Simulation summary

Mn4AlSnC2 in P-6m2, (11-20) surface, 7.3 Å film
functional: HISS
remark: not the ground state
N(E) within ~0.2 eV of EF: 0.248 states/eV per atom
spin polarization near EF: 9.67 %
largest atomic spin magnetic moment: 3.446 Bohr magnetons

Ba2LiAg3InGe3 in P-4m2
functional: r²SCAN
theoretical band gap Eg: 0.0 eV